a-GaZnO (Ga:Zn = 2:1), O atom (bonded to 3 Ga; 3.27 Å from the defect) at an O vacancy holding two H (charge +2; as one H on metal and a hydroxyl; the missing O was bonded to 2 Ga and 2 Zn; nearest metals Ga at 1.9 Å, Zn at 1.9 Å, Ga at 2.4 Å, Zn at 2.5 Å and Zn at 3.3 Å) by r²SCAN (remark: such values missed their lab check; a learned potential made the glass) -> C_Q (e²qQ/h) of ¹⁷O 4.92 MHz, EFG asymmetry parameter η 0.24
Ge on Ga's site near the interface of amorphous Al2O3 on amorphous InGa3Zn2O8, 0.6 Å into the amorphous InGa3Zn2O8 from interface 1, at a site bonded to 4 O by HSE (remark: one site in one model) -> total spin magnetisation in charge state +1 0.00 μB, shortest bond length of the Ge atom, to O, charge state +1 1.745 angstrom, intrinsic atomic orbital charge, Ge atom, q = +1 1.59 e
sapphire (aluminum oxide), hafnium–gallium complex (Hf_Al–Ga_Al), charge 0, spin 1/2, about C3 symmetry, nucleus: Ga with 3 O at 1.87 Å, part of the defect and with the most spin by HSE (remark: this charge is never the stable one; the isotropic part lacks core polarization) -> smallest-magnitude principal value of the ⁶⁹Ga hyperfine tensor 3780 MHz, ⁶⁹Ga A-tensor eigenvalue of intermediate magnitude 3780 MHz, principal value of A(⁶⁹Ga) with the greatest magnitude 4002 MHz
V_Si near the SiO2/Si(001) interface, model 3, in Si, 4.9 Å from interface 1, site coordinated by 4 Si, EF at the Si VBM, chemical potential referenced to Si by HSE (remark: one site in one model; a nearby site is lower; a lower state of another sort isn't counted; a broken-symmetry spin state; not checked against measurements) -> E_form(q = 0) 3.72 eV
a-GaZnO (Ga:Zn = 5:1), metal with a share of the trapped electrons at an O vacancy holding one H (charge -1; with two electrons trapped on metals) by LAK ΔSCF on r2SCAN geometries (remark: not checked against measurements; a learned potential made the glass; without the cell's charged background, about 0.2 eV higher per unit of positive charge; some sites include a lasting rearrangement of the glass) -> average Ga 2p binding energy shift for 52 sites occupied by Ga, with respect to the Ga average in the defect-free film -0.60 eV, minimum Ga 2p core-level binding-energy shift over 52 Ga sites (relative to the Ga mean in the defect-free film) -1.19 eV, Ga 2p core-level shift (CLS) from the mean Ga 2p BE of the defect-free film, maximum across the 52 sites that are Ga -0.20 eV, Ga 2p XPS binding-energy shift from the element's average in the defect-free film (mean over the 38 sites 3-fold coordinated by O) -0.60 eV, ΔEB(Ga 2p) averaged over the 7 sites with a first coordination shell of 3 O and 1 H, measured from the mean Ga value in the film without defects -0.52 eV, Ga 2p XPS binding-energy shift from the element's average in the defect-free film (mean over the 5 sites 4-fold coordinated by O) -0.62 eV
a-Zn2SiO4, reaction Zn-O + H2 → Zn-H + H-O of one molecule with one Zn-O bond, at one 3.4 Å bond chosen for a low-lying TS, where the attacked Zn has 3 O neighbors and the leaving O has 1 Si and 1 Zn, at 107° and 120° to the bond by r2SCAN+rVV10 (remark: this method missed its lab check on reaction energies; a learned potential made the glass; other bonds change too; the search is unsure in glasses with a metal; reducing the cations instead may be far more favourable; the attacked bond doesn't fully break; counted from a lower form of the glass) -> reaction energy relative to the gas-phase molecule and the pristine glass (negative = exothermic) -0.20 eV
niobium diboride in P6/mmm, iron replacing niobium (Fe_Nb) by r²SCAN -> net Bader charge of iron 0.92 e, atomic magnetic moment of iron 2.98 μB, defect relaxation volume -2.6 Å3, minimum Fe-B distance 2.39 angstrom, minimum Fe-Nb distance 3.09 angstrom
Si(100)-(2×1), with one OH and one H on each dimer, and every OH on the same side of the row, C atom (in C16H41HfN4; bonded to 2 H, N and C; one of 8 alike) of reacted Hf(NEt2)4 (turned into C16H41HfN4 (with H from the slab, on O)), coverage 0.42 per nm² by r2SCAN+rVV10 (remark: the surface is metastable, as it has a lower form; other products may be lower) -> minimum C–H bond length 1.09 angstrom, largest bonded C–H distance 1.10 angstrom, d(C–N) 1.47 angstrom, d_C-C 1.53 angstrom, height along the surface normal, measured from the adsorbate-free slab's topmost heavy atom 2.6 angstrom
calcium adatom on a free-standing trigonal-prismatic (2H) WSe2 monolayer by HSE (remark: such sites, shapes and spins missed their lab check) -> N_↑ − N_↓ (q = +2) 0.0 μB, shortest Ca–Se bond length, charge state +2 2.78 angstrom, h_Ca above the outer atomic plane (q = +2) 1.97 angstrom, q_Bader(Ca), charge state +2 1.57 e, N_↑ − N_↓ (q = +1) 1 μB, shortest Ca–Se bond length, charge state +1 2.95 angstrom
a-InZnO (In:Zn = 2:1), metal with a share of the trapped electrons at interstitial H (charge -1; with two electrons trapped on metals) by LAK ΔSCF on r2SCAN geometries (remark: not checked against measurements; a learned potential made the glass; without the cell's charged background, about 0.2 eV higher per unit of positive charge; most sites may ionize in a larger cell; some sites aren't minima in HSE06; most sites include a lasting rearrangement of the glass; most sites are probably less stable than at charge +1) -> average In 3d binding energy shift for 49 sites occupied by In, with respect to the In average in the defect-free film -0.39 eV, minimum In 3d core-level binding-energy shift over 49 In sites (relative to the In mean in the defect-free film) -1.15 eV, In 3d core-level shift (CLS) from the mean In 3d BE of the defect-free film, maximum across the 49 sites that are In 0.16 eV, In 3d XPS binding-energy shift from the element's average in the defect-free film (mean over the 10 sites 3-fold coordinated by O) -0.25 eV, In 3d XPS binding-energy shift from the element's average in the defect-free film (mean over the 32 sites 4-fold coordinated by O) -0.40 eV, In 3d XPS binding-energy shift from the element's average in the defect-free film (mean over the 7 sites 5-fold coordinated by O) -0.51 eV
O dangling bond (backed by one Al) with added H near the interface of amorphous Al2O3 on monolayer MoS2, d_int = 0.3 Å (in a-Al2O3, from interface #2) by HISS (remark: one site in one model; includes a wider rearrangement of the stack; the carrier is trapped on other atoms nearby; a lower structure may be missing; a form with H as a separate proton is probably lower; not checked against measurements) -> binding energy of H relative to a free H atom (positive if bound), charge state 0 before and after binding 4.93 eV
bulk LaCl3 crystal in P63/m, etch reaction LaCl3(s) + C2H6(g) → LaCl2(C2H5)(g) + HCl(g) by r2SCAN+rVV10 -> net reaction energy per atom removed 6.10 eV